First-principles data

RhPt$_3$B$_2$ [Pm]
functional: DFT-r2SCAN
DOS at the Fermi level (SOC included): 0.31 per eV per atom
atomization energy per atom with SOC: 5.79 eV atom⁻¹

Y$_2$RuRhZn [Imm2]
functional: DFT-r2SCAN
ε′(633 nm): 0.02
absorptive part ε$_2$ of the complex permittivity for 633 nm light: 17